Computed values

compound	symmetry	theory	average volume per atom [A^3/atom]
CaGaGeN₃	Cc	hybrid DFT (HSE06)	12.9